DFT results

We ran DFT-r2SCAN on an oxygen vacancy next to chlorine substituting for oxygen (VO–ClO) in alpha-aluminum oxide (most stable geometry for each charge state) (remark: not checked against measurements) and found that its V_rel (q = 0) is 13.9 Å³.
We ran DFT-HSE06 on the arsenic–vacancy pair (E center) (VSi–AsSi) in Si (silicon) (most stable geometry for each charge state) and found that its V_rel (q = 0) is -15.2 Å³, its minimum dE_f/dε over defect orientations for biaxial tensile strain in the (001) plane, charge state 0 is 60 meV/%, its largest (most positive or least negative) strain derivative of the formation energy among defect orientations, (001) biaxial tension, q = 0 is 230 meV/%, its dE_f/dε for uniaxial stress ∥ [110] (ε > 0 in tension, q = 0, min. over orientations) is -2 meV/% and its strain derivative of the defect formation energy for uniaxial stress along [110] (tensile strain positive), charge state 0, maximum over defect orientations is 217 meV/%.
When Al on Au's site in AuAl in P21/m (the 2e Au site whose nearest neighbor is Al at 2.61 Å, cell with β = 92°) is calculated with DFT-r2SCAN, the relaxation volume in a 240-site supercell is 1.0 Å³, the shortest defect–Au distance is 2.73 Å, the off-center displacement of the Al defect atom is 0.23 Å and the QTAIM charge of the Al defect atom is 0.70 e.
We ran DFT-r2SCAN on Cu on Ga's site in beta-Ga2O3 in C2/m (in its lowest form at each charge) (remark: not checked against measurements) and found that its V_rel (q = 0) is -0.8 Å³.
When gold substituting for nickel (AuNi) in CaF2-type nickel disilicide is calculated with DFT-PBEsol (remark: not checked against measurements), the V_rel is 14.5 Å³, the biaxial strain coefficient of the formation energy, (001) plane, tensile strain positive is -83 meV/% and the dE_f/dε (uniaxial stress ∥ [100], tensile ε > 0) is -24 meV/%.
When interstitial Br in C in Fd-3m (in the lowest form on its migration path) is calculated with DFT-HSE06 (remark: depends on the cell's size; the same calculation in r2SCAN missed its lab check), the V_rel (q = -1, E_F = VBM) is 24.9 Å³ and the defect relaxation volume in charge state -1 at E_F = E_CBM is 24.0 Å³.
When an aluminum vacancy next to silicon substituting for aluminum (VAl–SiAl) in AlN (aluminum nitride) (minimum-energy geometry along the jump path) is calculated with DFT-HSE06 (remark: a rival form or path lies close; not checked against measurements), the V_rel (q = -2, E_F = VBM) is 2.1 Å³ and the defect relaxation volume in charge state -2 at E_F = E_CBM is -11.9 Å³.
When Ga on Ni's site in MnP-type NiSi in Pnma is calculated with RPBE (remark: not checked against measurements), the V_rel is 8.2 Å³, the biaxial strain coefficient of the formation energy, (001) plane, tensile strain positive is -143 meV/% and the dE_f/dε (uniaxial stress ∥ [100], tensile ε > 0) is 2 meV/%.
We ran DFT-HSE06 on the lanthanum interstitial (Laᵢ) in zircon-type hafnium silicate (minimum-energy geometry along the jump path) (remark: not checked against measurements) and found that its V_rel (q = +3, E_F = VBM) is 23.9 Å³ and its defect relaxation volume in charge state +3 at E_F = E_CBM is 35.7 Å³.
When the oxygen interstitial next to phosphorus substituting for germanium (Oᵢ–P_Ge) in zinc-blende Si₀.₅Ge₀.₅ (atomically ordered alloy, global-minimum geometry for each charge state q) is calculated with DFT-HSE06 (remark: not checked against measurements), the V_rel (q = -1, E_F = VBM) is -0.8 Å³, the defect relaxation volume in charge state -1 at E_F = E_CBM is 2.0 Å³, the biaxial strain coefficient of the defect formation energy ((001) plane, tensile positive), lowest value over all orientations, charge state -1, Fermi energy at the valence-band edge is -14 meV/%, the maximum dE_f/dε over defect orientations for biaxial tensile strain in the (001) plane, q = -1, E_F at the VBM is 44 meV/%, the lowest slope of formation energy vs. tensile strain among defect orientations, uniaxial stress along [110], charge -1, Fermi level at the valence band maximum is -7 meV/% and the max. dE_f/dε over orientations (uniaxial stress ∥ [110], tensile ε > 0, q = -1, E_F = E_VBM) is 37 meV/%.
When a substitutional rhodium impurity (RhNb) in Nb (niobium) in Im3̄m is calculated with DFT-r2SCAN, the relaxation volume in a 216-site supercell is -5.7 Å³, the shortest defect–Nb distance is 2.83 Å and the QTAIM charge of the Rh defect atom is -1.51 e.
We ran DFT-HSE06 on the chromium interstitial (Crᵢ) in ordered Hf₀.₅Zr₀.₅O₂ in Pc (ordered alloy, lowest-energy configuration along the migration path) (remark: a rival form or path lies close; not checked against measurements) and found that its V_rel (q = 0) is 11.0 Å³.